Formula	Space group	Case	Functional	Remark	E_vac − EF [eV]
(110) cubic IrRhZnAl surface	F-43m	4.2 Å slab	OFR2	-	4.83
(100) orthorhombic CoPd5 surface	Cmmm	3.8 Å slab	DFT-PBEsol	-	5.06
(11-20) trigonal Nb2C surface	P-3m1	4.7 Å slab	DFT-PBEsol	-	3.46
Co2PtAl3	-	slab cut parallel to the (110) plane, about 8 Å thick, orientation given in the ordered crystal's axes, with gallium in place of the outermost aluminum	DFT-r2SCAN	doubtful	4.95
Ni2SnSb	Pbcm	(100) surface, 7.9 Å film	DFT (LDA)	-	4.81
(100) tetragonal Ta2AuAl surface	I4/mmm	9.7 Å slab	r2SCAN+SOC	-	4.26
(11-20) hexagonal Sc2ZrO surface	P6_3/mmc	4.7 Å slab	DFT-r2SCAN	-	3.15
(110) orthorhombic TaIrSi surface	Pnma	6.5 Å slab	DFT-PBEsol	-	4.56
(001) monoclinic Sc4FeBi surface	C2/c	10.3 Å slab	r2SCAN+SOC	-	3.25
(101) tetragonal Mg5Y surface	P4/mmm	13.3 Å slab	DFT-PBEsol	-	3.61
(001) tetragonal Ta2AlO6 surface	P4_2/mnm	13.4 Å slab	DFT-r2SCAN	-	4.82
(100) orthorhombic Ti5Te surface	Cmmm	6.0 Å slab	HSE03	-	3.81
Nb6NiCu	I4/mmm	(100) surface, 6.9 Å film	DFT-PBEsol	-	4.51
D019 Fe3Ga	P63/mmc	(10-10) surface, 13.2 Å film	HSEsol	doubtful	4.58
CaY2Te3	-	slab cut parallel to the (010) plane, ~9 Å thick	rMS-RPBEl	-	2.50
(001) monoclinic IrSb2 surface	P2_1/c	12.2 Å slab	N12-SX	-	4.39
ZrPdIn2	-	slab cut parallel to the (001) plane, film thickness ~10 Å, plane indexed on the ordered lattice	MVS	-	4.11
(010) orthorhombic Co4Ni surface	Immm	3.5 Å slab	HSE12s	doubtful: the cells may be in different spin or electronic states, so their differences needn't come from the stated change	3.84
Sc3ZnAl2	P4/mmm	(110) surface, 9.3 Å film	DFT-PBEsol	doubtful: the cells may differ in a second way, such as a distortion that only some of them made, so their differences needn't come from the stated change	3.76
(100) tetragonal ZrRuPdGa surface	I-4m2	4.2 Å slab	r2SCAN+D3(BJ)-ATM	-	3.90
Mn2AlSi	-	(100) film, about 8 Å thick (on the ordered crystal's own axes), with Zn for the outermost Al	DFT-HSE06	doubtful	4.51
CrNbCN	R3m	(11-20) surface, 6.1 Å film	HSE12s	doubtful: the run may have ended in a false, metastable or unconverged electronic or spin state	3.71
YTi2Ir2	-	slab cut parallel to the (100) plane, about 8 Å thick, orientation given in the ordered crystal's axes, with rhodium in place of the outermost iridium	DFT-r2SCAN	doubtful	3.75
NbW2Mo4	I4mm	(110) surface, 11.1 Å film	N12	-	4.22
YNiZn3	P21/m	(010) surface, 8.0 Å film	DFT-PBEsol	-	3.80
(110) cubic YScIrZn surface	F-43m	4.7 Å slab	optB88-vdW	-	2.50
(100) orthorhombic Pd4BiAs3 surface	Imm2	9.7 Å slab	BEEF-vdW	-	4.86
(010) orthorhombic TaNb2Mo2Si10 surface	Fmmm	8.0 Å slab	DFT-PBEsol	-	4.33
SrTiSb2	R-3m	(11-20) surface, 6.2 Å film	HSEsol	doubtful: this k-mesh is coarse for a metal	3.61
(110) tetragonal Ti2MoSb surface	P4/mmm	4.8 Å slab	DFT-r2SCAN	-	4.38
(001) monoclinic Hf2Ta2C3 surface	C2/m	10.6 Å slab	DFT-HSE06	-	3.90
(010) orthorhombic InPd4Sb3 surface	Imm2	5.6 Å slab	DFT-HSE06	-	4.80